DFT results

r²SCAN gives Mn<sub>3</sub>FeN<sub>3</sub> (space group P6<sub>3</sub>/mmc) a Bader volume averaged over Mn sites of 10.8 Å^3, a Bader volume averaged over Fe sites of 12.3 Å^3 and a Bader volume averaged over N sites of 12.1 Å^3. r²SCAN gives Sc<sub>2</sub>CAs (space group P6<sub>3</sub>/mmc) a Bader volume averaged over Sc sites of 10.2 Å^3, a Bader volume averaged over C sites of 17.9 Å^3 and a Bader volume averaged over As sites of 26.9 Å^3. r²SCAN gives ZrTaMn2Ir2Al2 (space group P-4m2) a Bader volume averaged over Zr sites of 12.9 Å^3, a Bader volume averaged over Ta sites of 13.9 Å^3, a Bader volume averaged over Mn sites of 13.4 Å^3, a Bader volume averaged over Ir sites of 27.0 Å^3 and a Bader volume averaged over Al sites of 8.0 Å^3. r2SCAN+rVV10 gives KCeAgS<sub>3</sub> (space group Cmcm) a Bader volume averaged over K sites of 21.1 Å^3, a Bader volume averaged over Ag sites of 19.6 Å^3, a Bader volume averaged over Ce sites of 18.4 Å^3 and a Bader volume averaged over S sites of 29.8 Å^3. r²SCAN gives YIr<sub>2</sub>Si (space group I4<sub>1</sub>/amd) a Bader volume averaged over Y sites of 14.4 Å^3, a Bader volume averaged over Ir sites of 23.8 Å^3 and a Bader volume averaged over Si sites of 9.3 Å^3. r2SCAN+rVV10 gives Rb<sub>2</sub>K<sub>3</sub>AgBr<sub>6</sub> (space group C2/m) a Bader volume averaged over Rb sites of 28.2 Å^3, a Bader volume averaged over K sites of 22.2 Å^3, a Bader volume averaged over Ag sites of 23.0 Å^3 and a Bader volume averaged over Br sites of 44.5 Å^3. r²SCAN gives CuSeS (space group Pmn2<sub>1</sub>) a Bader volume averaged over Cu sites of 11.5 Å^3, a Bader volume averaged over Se sites of 22.0 Å^3 and a Bader volume averaged over S sites of 20.3 Å^3. r2SCAN+U gives K<sub>4</sub>CaMn<sub>3</sub>F<sub>12</sub> (space group Im-3m) a Bader volume averaged over K sites of 19.8 Å^3, a Bader volume averaged over Ca sites of 10.8 Å^3, a Bader volume averaged over Mn sites of 9.6 Å^3 and a Bader volume averaged over F sites of 15.7 Å^3.